Within r2SCAN, tetragonal TiVMoZn [P4mm, tetragonal] is found to have an elastic constant (C11) of 239 GPa, an elastic constant (C12) of 127 GPa, an elastic constant (C13) of 107 GPa, an elastic constant (C33) of 209 GPa, an elastic constant (C44) of 39.0 GPa and an elastic constant (C66) of 56.8 GPa.

ScMg14In [P4/mmm] was studied in r2SCAN, where its quadrupole coupling size (In) equals 20.6 MHz and its highest NQR line (In) equals 3.44 MHz.

Within r2SCAN, orthorhombic Ba₄PtZn₃ [Pmm2, orthorhombic] is found to have a states at the Fermi level per eV per atom of its element (Ba 5d) of 1.13, a states at the Fermi level per eV per atom of its element (Pt 5d) of 0.15 and a states at the Fermi level per eV per atom of its element (Zn 3d) of 0.006.

Within r2SCAN, ZrFe2B2 [I4/mmm] is found to have an elastic constant (C11) of 346 GPa, an elastic constant (C12) of 243 GPa, an elastic constant (C13) of 95.4 GPa, an elastic constant (C33) of 442 GPa, an elastic constant (C44) of 163 GPa and an elastic constant (C66) of 238 GPa.